DFT results

The reaction O-H* + O-Mg(OH)* → (O)2Mg* + H2O (condensation; following O-H* + MgCp2 → O-Mg(C5H5)* + CpH and then O-Mg(C5H5)* + H2O → O-Mg(OH)* + CpH; the grafted Mg is bonded to two O and one OH of the surface) on hydroxylated m-HfO2(-111) (2.3 terminal OH nm⁻², 2.3 bridging OH nm⁻²) (1.31 nm² cell) was studied in transition-state theory on HSE06-D3(BJ)//r2SCAN+rVV10 (remark: not checked against measurements; the products lie above the transition state), where its log10 of the rate constant of crossing the barrier in s⁻¹ (100 °C) equals -4.4, its log10 of the rate constant of crossing the barrier in s⁻¹ (200 °C) equals -0.6, its log10 of the rate constant of crossing the barrier in s⁻¹ (300 °C) equals 1.9 and its log10 of the rate constant of crossing the barrier in s⁻¹ (400 °C) equals 3.6. Within transition-state theory on rev-vdW-DF2//r2SCAN+rVV10, the etch step (*O)3Si(OCH3) + HF(g) + H2O(g) → (*O)3SiF + CH3OH(g) + H2O(g) (HF replacing OCH3, with H2O as the proton's relay) on (101) α-cristobalite SiO2 bearing 4.9 OCH3 groups per nm² (1.63 nm² cell) (remark: r2SCAN+rVV10 missed its lab check on barriers; the products lie above the transition state) is found to have a log10 of the rate constant of crossing the barrier in s⁻¹ (from the adsorbed state, 25 °C) of -2.8, a log10 of the rate constant of crossing the barrier in s⁻¹ (from the adsorbed state, 250 °C) of 3.1 and a log10 of the rate constant of crossing the barrier in s⁻¹ (from the adsorbed state, 600 °C) of 6.2. The etch step (*Ge)2GeBr2 → the surface without it + GeBr2(g) (GeBr2 leaving; once the site has reacted with 1 Br2) on Br-Ge(100) surface (2×1, 1 Br on each dimer atom) (1.28 nm² cell) was studied in transition-state theory on rev-vdW-DF2//r2SCAN+rVV10 (remark: r2SCAN+rVV10 missed its lab check on barriers; a lower path may exist; includes the strain of a crowded layer; one ligand starts as a bridge to another atom; other bonds change too), where its log10 of the rate constant of crossing the barrier in s⁻¹ (25 °C) equals 4.4, its log10 of the rate constant of crossing the barrier in s⁻¹ (250 °C) equals 8.0 and its log10 of the rate constant of crossing the barrier in s⁻¹ (600 °C) equals 10.0. Within transition-state theory on HSE06-D3(BJ)//r2SCAN+rVV10, the reaction CH3* + H* → CH4(g) (recombinative desorption) at the two atoms of one dimer (Ge-CH3 and Sn-H) on otherwise adsorbate-free Ge(001)-(2×1) (2.56 nm² cell) (remark: r2SCAN+rVV10 missed its lab check on barriers; the surface rearranged as it relaxed) is found to have a log10 of the rate constant of crossing the barrier in s⁻¹ (300 °C) of -2.5, a log10 of the rate constant of crossing the barrier in s⁻¹ (400 °C) of -0.1 and a log10 of the rate constant of crossing the barrier in s⁻¹ (500 °C) of 1.7. The ligand transfer F* + SiCl(CH3)3 → Cl* + SiF(CH3)3, which hands Cl to a top Al atom (originally bonded to 3 O and 3 F) on fluorinated α-Al2O3(0001) with 15.3 F/nm² (1.37 nm² cell) was studied in transition-state theory on HSE06-D3(BJ)//r2SCAN+rVV10 (remark: r2SCAN+rVV10 missed its lab check on barriers; a lower path may exist; a surface atom is also pulled from its site), where its log10 of the rate constant of crossing the barrier in s⁻¹ (from the adsorbed state, 150 °C) equals -20.2, its log10 of the rate constant of crossing the barrier in s⁻¹ (from the adsorbed state, 250 °C) equals -13.7 and its log10 of the rate constant of crossing the barrier in s⁻¹ (from the adsorbed state, 350 °C) equals -9.3. The etch step (*GeH)(*Si)2Si(OH) + H2O(g) + H2O(g) → (*Si)2Si(OH)2 + *GeH2 + H2O(g) (H2O breaking the Si-Ge dimer bond, with a second H2O as the proton's relay) on Si0.5Ge0.5(100), with OH on each dimer's Si and H on its Ge, on alternate sides of the row (at the Si that starts bonded to O at 1.66, Si at 2.35, Si at 2.36 and Ge at 2.47 Å, whose 2.47 Å bond breaks, 1.22 nm² cell) was studied in transition-state theory on rev-vdW-DF2//r2SCAN+rVV10 (remark: r2SCAN+rVV10 missed its lab check on barriers; one random arrangement of the alloy), where its log10 of the rate constant of crossing the barrier in s⁻¹ (from the adsorbed state, 25 °C) equals -5.8, its log10 of the rate constant of crossing the barrier in s⁻¹ (from the adsorbed state, 250 °C) equals 1.3 and its log10 of the rate constant of crossing the barrier in s⁻¹ (from the adsorbed state, 600 °C) equals 5.1. Within transition-state theory on rev-vdW-DF2//r2SCAN+rVV10, the reaction O-H* + Ta(NMe2)5 → O-Ta(NMe2)4* + HNMe2 (first ligand exchange) on hydroxylated m-ZrO2(-111) surface with 4.5 nm⁻² of bridging OH (1.33 nm² cell) (remark: r2SCAN+rVV10 missed its lab check on barriers) is found to have a log10 of the rate constant of crossing the barrier in s⁻¹ (from the adsorbed state, 100 °C) of 10.0, a log10 of the rate constant of crossing the barrier in s⁻¹ (from the adsorbed state, 200 °C) of 10.5, a log10 of the rate constant of crossing the barrier in s⁻¹ (from the adsorbed state, 300 °C) of 10.9 and a log10 of the rate constant of crossing the barrier in s⁻¹ (from the adsorbed state, 400 °C) of 11.1. The etch step (*N)2(*NH)Si(OCH3) + HF(g) → (*N)2SiF(OCH3)···*NH2 (HF adding across the Si-N back bond (to *NH)) on (0001) face of beta-Si3N4 carrying 6.0 NH2 and 6.0 NH groups per square nanometer (1.50 nm² cell) was studied in transition-state theory on HSE06-D3(BJ)//r2SCAN+rVV10 with a ωB97M-V cluster correction (remark: r2SCAN+rVV10 missed its lab check on barriers), where its log10 of the rate constant of crossing the barrier in s⁻¹ (from the adsorbed state, 25 °C) equals -14.5, its log10 of the rate constant of crossing the barrier in s⁻¹ (from the adsorbed state, 250 °C) equals -2.9 and its log10 of the rate constant of crossing the barrier in s⁻¹ (from the adsorbed state, 600 °C) equals 3.2. Within transition-state theory on r2SCAN+rVV10, the reaction NMe2* → NMe* + CH3* (ligand's decomposition on a metal; following HNMe2 → NMe2* + H) on clean platinum (111) surface (1.07 nm² cell) (remark: not checked against measurements; its electronic state is in doubt) is found to have a log10 of the rate constant of crossing the barrier in s⁻¹ (from the start of the path, 100 °C) of -9.7, a log10 of the rate constant of crossing the barrier in s⁻¹ (from the start of the path, 200 °C) of -4.8, a log10 of the rate constant of crossing the barrier in s⁻¹ (from the start of the path, 300 °C) of -1.6 and a log10 of the rate constant of crossing the barrier in s⁻¹ (from the start of the path, 400 °C) of 0.7. Within transition-state theory on rev-vdW-DF2//r2SCAN+rVV10, the reaction AlMe* → Al* + Me* (further dissociation; following AlMe3 → AlMe2* + Me* and then AlMe2* → AlMe* + Me*; the grafted Al is bonded to three Cu of the surface) on bare Cu(111) (0.88 nm² cell) (remark: not checked against measurements) is found to have a log10 of the rate constant of crossing the barrier in s⁻¹ (100 °C) of -7.4, a log10 of the rate constant of crossing the barrier in s⁻¹ (200 °C) of -3.3, a log10 of the rate constant of crossing the barrier in s⁻¹ (300 °C) of -0.6 and a log10 of the rate constant of crossing the barrier in s⁻¹ (400 °C) of 1.3. Within transition-state theory on rev-vdW-DF2//r2SCAN+rVV10, the reaction H* + H* → H2(g) (recombinative desorption) at two bonded surface atoms (Ga-H and N-H) on otherwise clean GaN(10-10) at ε∥ = −1.5% (1.28 nm² cell) (remark: r2SCAN+rVV10 missed its lab check on barriers) is found to have a log10 of the rate constant of crossing the barrier in s⁻¹ (700 °C) of 1.4, a log10 of the rate constant of crossing the barrier in s⁻¹ (900 °C) of 3.5 and a log10 of the rate constant of crossing the barrier in s⁻¹ (1100 °C) of 4.9. The etch step (*Si)2(*SiH)SiF + HF(g) + H2O(g) → (*Si)(*SiH)SiF2 + *SiH + H2O(g) (HF breaking the Si-Si back bond, with H2O as the proton's relay; doped with As; As in place of a subsurface Si, two bonds from the site) on H-Si(100) surface (2×1, 1 H on each dimer atom) (1.18 nm² cell) was studied in transition-state theory on r2SCAN+rVV10 (remark: this method missed its lab check on barriers; a lower path may exist; a state is metallic, and so sensitive to the k-mesh; for very heavy doping, and the dopant's effect is uncertain by about 0.1 eV), where its log10 of the rate constant of crossing the barrier in s⁻¹ (from the adsorbed state, 25 °C) equals -7.1, its log10 of the rate constant of crossing the barrier in s⁻¹ (from the adsorbed state, 250 °C) equals 1.2 and its log10 of the rate constant of crossing the barrier in s⁻¹ (from the adsorbed state, 600 °C) equals 5.6.